Computed values

tetragonal Fe1 Nb2 Pd1 Sn2 (#122) by r2SCAN (remark: signs depend on the cell's orientation) -> r63 (ionic) 1.49 pm/V, r41 (ionic) 0.95 pm/V
monoclinic ordered FeSe<sub>1.5</sub>S<sub>0.5</sub> (#6) by r2SCAN (remark: signs depend on the cell's orientation) -> r11 (ionic) 0.45 pm/V, r21 (ionic) 0.47 pm/V, r31 (ionic) 0.30 pm/V, r13 (ionic) -0.32 pm/V, r23 (ionic) -0.27 pm/V, r62 (ionic) 0.18 pm/V
PbB5O7F3 (Cmc21) by r2SCAN (remark: signs depend on the cell's orientation) -> r51 (ionic) 1.32 pm/V, r13 (ionic) 1.25 pm/V, r33 (ionic) -0.72 pm/V, r42 (ionic) -0.21 pm/V, r23 (ionic) 0.69 pm/V
triclinic Ag2 Cu1 O4 P1 (#1) by r2SCAN (remark: signs depend on the cell's orientation) -> r22 (ionic) 5.20 pm/V, r61 (ionic) 0.13 pm/V, r11 (ionic) -0.95 pm/V, r43 (ionic) 2.08 pm/V, r62 (ionic) 0.90 pm/V, r51 (ionic) -0.55 pm/V